DFT results

* clean Ru(0001), C atom (bonded to H and 2 C, and to Ru of the surface; one of 4 alike) of intact adsorbed RuCp2, 0.99 nm⁻² coverage: PBEsol ΔSCF on r²SCAN+rVV10 geometries (remark: its lab check passed, but had no case like this; partly dissociated, with a bond stretched by over 18%) core-level C 1s binding energy (from the Fermi level, calibrated to one measured line) 284.24 eV
* AlH$_{3}$ on Al/Cu-terminated θ-CuAl$_{2}$(101): rev-vdW-DF2 zero-point energy change on adsorption 0.08 eV, net Bader charge on the adsorbate -0.39 e, work function change on adsorption (one adsorbate per 1.41 nm²) 0.10 eV, highest harmonic wavenumber of the adsorbate 1859 cm-1
* clean Rh(111), Cl atom (bonded to Mo, and to 2 Rh of the surface; one of 2 alike) of intact adsorbed MoOCl4, 1.01 nm⁻² coverage: r²SCAN on r²SCAN+rVV10 geometries (remark: at best metastable, as a reacted form is lower) Bader charge of Cl (ground state) -0.46 e, Bader charge of Cl (with the core hole, counting its charge) -0.03 e, adsorbate's gain of Bader electrons with the core hole (which overstates the charge transfer) 0.71
* ordered Hf$_{0.5}$Zr$_{0.5}$O$_{2}$ (space group Pc, monoclinic), N substitutional on O, before capture: O site, 2 Hf + 2 Zr at d̄ = 2.19 Å, after capturing an electron: O site, 2 Hf + 2 Zr at d̄ = 2.19 Å, M = 0 μB (q = +5), 1 μB (q = +4), metastable at q = +4: DD-r²SCAN (remark: it has rearranged away from the named sites; one charge is never the lowest (negative U); an unsure charge correction; the carrier changes its orbital on the way; a lower structure may be missing; the host also self-traps holes; such barriers missed their lab check, and real ones can be far lower) classical capture barrier from the configuration-coordinate curves (hole capture at charge +4) 2.28 eV, Marcus capture barrier (hole capture at charge +4) 1.54 eV
* P63mc 4H-SiC with 0.781% substitution of Si by Bi (3.8×10²⁰ cm⁻³), ordered array of neutral impurities on quasi-cubic (k) sites, 4 nearest-neighbor C, pure host's r2SCAN lattice, local symmetry 3m, spin-orbit coupling neglected: LAK on r²SCAN geometries (remark: not checked against measurements; another form is close in energy, and other methods may prefer it) shift of the valence band edge on doping (aligned at the host's cores) -0.003 eV, spectral weight kept by the valence band edge 98 %, share of the valence band edge on Bi 0.6 %, spin splitting of the valence band edge (minority minus majority) 0.008 eV, shift of the conduction band edge on doping (aligned at the host's cores) -0.007 eV, spectral weight kept by the conduction band edge 83 %
* SiH3SiH2 adsorbed on Si-terminated Mo3Si(110) precovered with 7.4 Br per nm², 1.35 nm² cell: rev-vdW-DF2 (remark: the layer rearranges into a higher form than its reference, and a lower one may exist; an adsorbed state may be short-lived) shortest bond from adsorbate Si to surface Si 2.33 Å, shortest bond from adsorbate Si to surface Mo 2.79 Å, shortest bond from adsorbate H to surface Mo 1.89 Å, longest Si-H bond length within the adsorbate 1.61 Å, Si-Si bond length within the adsorbate 2.36 Å
* the reaction SiH3N(CH3)2* → SiH2N(CH3)2* + H* on Si-terminated IrSi(011) (axes b < a < c) precovered with 5.1 F per nm², 1.57 nm² cell: rev-vdW-DF2 (remark: this method missed its lab check on clean surfaces' barriers; it may split as it lands; only an estimate, as no saddle converged) activation barrier from the adsorbed reactant 0.17 eV
* monoclinic HfO$_{2}$, Ca substitutional on Hf neighboring a N substitutional on O, charge 0, spin 1/2, on the O site with 3 Hf at a mean 2.08 Å, about C1 symmetry, nucleus: O with 3 Hf at 2.05 to 2.12 Å, 2.53 Å from the atom with the most spin: DD-PBE0 on HSE06 geometries isotropic ¹⁷O hyperfine coupling a -7.19 MHz, axial ¹⁷O hyperfine coupling b (A∥ = a + 2b) -5.31 MHz, quadrupole coupling eQVzz/h of ¹⁷O -0.93 MHz, net spin on the atom (in its Voronoi cell) 0.029 electrons